Computed values

DFT (LDA) gives Mn-doped polar orthorhombic Hf<sub>0.5</sub>Zr<sub>0.5</sub>O<sub>2</sub> (Pca2₁) with Mn on 9.38% of cation sites and charge-compensating vacancies on 4.69% of O sites (0 GPa, Zr<sub>15</sub>Hf<sub>14</sub>Mn<sub>3</sub>O<sub>61</sub> quasirandom supercell, single configuration, single domain, 1-axis on the long axis, 3-axis on the polarization vector as defined from cubic fluorite) (remark: not checked against measurements; the gap is narrow, which makes responses unsure) a d33 of -3.4 pm/V, a d31 of 4.7 pm/V, a d32 of -4.0 pm/V, a d15 of 5.1 pm/V, a d24 of 16.6 pm/V and a piezoelectric strain coefficient d33,f of a laterally clamped film, along c of -3.25 pm/V. DFT (r2SCAN) predicts that NiSi (Pnma) (MnP-type structure, axes b < a < c, in shear on (101) along [010], other stresses relaxed) (remark: past the peak, where the crystal may have given way) has a strain along the plane normal under 11.8% shear of 2.8 %. HSE06 on r2SCAN geometries gives an In atom (bonded to 6 O; 3.58 Å from the defect) at an O vacancy holding one H (charge +1; as H on metal; the missing O was bonded to 3 In and 1 Zn; nearest metals Zn at 2.0 Å, In at 2.2 Å, In at 2.5 Å, In at 2.5 Å and In at 3.6 Å) in amorphous In-Ga-Zn oxide (In:Ga:Zn = 3:1:2) (remark: such values missed their lab check, which had only other elements; a learned potential made the glass) a ¹¹⁵In nuclear quadrupole coupling constant (C_Q) of 191 MHz. DFT (r2SCAN) gives a Zn atom (bonded to 5 O at 2.03 to 2.35 Å) in InGaZnO<sub>4</sub> with an amorphous structure (sample 5, generated by quenching, no defect introduced) (remark: such values missed their lab check; a learned potential made the glass) a C_Q(⁶⁷Zn) of -7.4 MHz and a quadrupolar asymmetry parameter η<sub>Q</sub> of 0.85. scalar-relativistic CCSD(T) predicts that an isolated pair of neutral O and Au atoms (lowest electronic state found, relative to the separate atoms) (remark: not checked against measurements) has an interatomic potential energy U(r) at r = 0.5 Å of 964.2 eV, an interatomic potential energy U(r) at r = 0.6 Å of 526.2 eV, an interatomic potential energy U(r) at r = 0.7 Å of 295.9 eV, an interatomic potential energy U(r) at r = 0.8 Å of 172.4 eV, an interatomic potential energy U(r) at r = 0.9 Å of 102.7 eV and an interatomic potential energy U(r) at r = 1 Å of 61.26 eV. harmonic transition-state theory on optB88-vdW//rev-vdW-DF2 gives C<sub>2</sub>H<sub>6</sub>_ads → C<sub>2</sub>H<sub>5</sub>_ads + H_ads on silicon-terminated CoSi<sub>2</sub>(111) (remark: the same calculation in rev-vdW-DF2 missed its lab check on barriers) a log10 of the forward rate constant in s⁻¹ at 200 °C of -1.4, a log10 of the forward rate constant in s⁻¹ at 300 °C of 0.8, a log10 of the forward rate constant in s⁻¹ at 400 °C of 2.3, a log10 of the reverse rate constant in s⁻¹ at 300 °C, per site at unit coverages of 1.3 and a log10 γ at 300 °C, γ = reaction probability per gas-surface collision of -11.0. LAK on r2SCAN geometries gives a Ga atom (bonded to 5 O; 2.75 Å from the defect) at interstitial H (charge +1; as a hydroxyl; nearest metals Ga at 2.4 Å, Zn at 2.5 Å, Zn at 2.5 Å, Ga at 2.7 Å and Ga at 2.8 Å) in amorphous Ga-Zn-O with Ga:Zn = 2:1 (remark: such values missed their lab check; a learned potential made the glass) a ⁷¹Ga quadrupolar coupling constant C_Q of -15.2 MHz. scalar-relativistic r2SCAN predicts that a two-atom system of uncharged V and Pd in free space (lowest-energy spin-unrestricted solution found) has a net unpaired electron count at an internuclear distance of 0.6 Å of 3, a net unpaired electron count at an internuclear distance of 0.7 Å of 3, a net unpaired electron count at an internuclear distance of 0.8 Å of 3, a net unpaired electron count at an internuclear distance of 0.9 Å of 3, a net unpaired electron count at an internuclear distance of 1 Å of 3 and a net unpaired electron count at an internuclear distance of 1.1 Å of 3. hybrid DFT (HSE06) gives interstitial F in amorphous In-Ga oxide (In:Ga = 1:1) (at a site where it rests at charge -1 as a fluoride ion, with F bonded to Ga at 1.99 Å, In at 2.11 Å, Fermi level at the conduction band minimum, against ½F2) (remark: a learned potential made the glass; not checked against measurements; one site in one model) an E<sub>f</sub> (q = -1) of -2.98 eV. PBEsol on HSE06 geometries predicts that a defect pair of a Ge substitutional on In and a N substitutional on O (GeIn–NO) in bixbyite indium oxide (Ia-3, #206) (charge +3, spin 1/2, on the In site with 6 O at a mean 2.19 Å, about C1 symmetry, nucleus: O with 1 N at 1.35 Å and 2 In at 2.30 to 2.33 Å, 1.35 Å from the atom with the most spin) has a Fermi contact hyperfine coupling a<sub>iso</sub> of ¹⁷O of -11.8 MHz, an anisotropic part b of the ¹⁷O hyperfine interaction (A∥ = a<sub>iso</sub> + 2b) of -39.6 MHz, a ¹⁷O quadrupolar coupling constant C<sub>Q</sub> of -10.5 MHz and a spin density integrated over the atom's Voronoi cell of 0.235 electrons. ωB97X-D3(BJ) predicts that gaseous Cu(dmap)⁺ (doublet, cation of: (1-dimethylamino-2-propoxo)copper) has a zero-point vibrational energy (ZPVE) of 4.745 eV. DFT (r2SCAN) predicts that a defect pair of a substitutional C impurity and H in an interstitial position (C<sub>Si</sub>–H<sub>i</sub>) in c-silicon (charge -1, C3v symmetry, local vibrational mode: the highest of 4, mainly a stretch of C-H) (remark: rough, as the stretch pulls hard on its neighbours) has a harmonic wavenumber ν̃ of 2243 cm^-1, an ω<sub>harm</sub> (64-site cell, 1 k-point) of 2256 cm^-1, a harmonic vibrational frequency of the deuterated defect (H → D) of 1647 cm^-1 and a harmonic LVM frequency (defect carbon as ¹³C instead of ¹²C) of 2236 cm^-1.